Simulation summary

We ran rev-vdW-DF2 on MoCl* → Mo* + Cl* on Si-precovered Mo(321) (16.2 Si/nm²) (1.11 nm² cell) (remark: the surface itself rearranges) and found that its Mo-Cl separation at the saddle point for the dissociating bond is 3.39 Å, its absolute value of the transition-state imaginary frequency, frozen slab is 40 cm⁻¹, its q_ads(TS), net Bader charge is -0.53 e and its ΔZPE‡ (forward) is -0.01 eV.

When the conversion of MoCl4* and H* into MoCl3* and HCl* over the silicon-terminated (10-11) facet of hexagonal MoSi2 is calculated with rev-vdW-DF2 (remark: the surface itself rearranges; the saddle is only one stage's, and another may be higher; DFT didn't follow the whole path), the Mo-Cl separation at the saddle point for the dissociating bond is 2.60 Å, the Cl-H bond length in the transition state (forming bond) is 1.55 Å, the absolute value of the transition-state imaginary frequency, frozen slab is 687 cm⁻¹, the q_ads(TS), net Bader charge is -1.07 e and the ΔZPE‡ (forward) is -0.09 eV.

When the transfer of one chlorine atom from adsorbed MoO2(NH3)Cl2 to the Mo/N-terminated β-Mo2N(001) surface to leave adsorbed MoO2(NH3)Cl is calculated with rev-vdW-DF2, the Mo-Cl separation at the saddle point for the dissociating bond is 3.30 Å, the absolute value of the transition-state imaginary frequency, frozen slab is 75 cm⁻¹, the q_ads(TS), net Bader charge is -1.50 e and the ΔZPE‡ (forward) is -0.02 eV.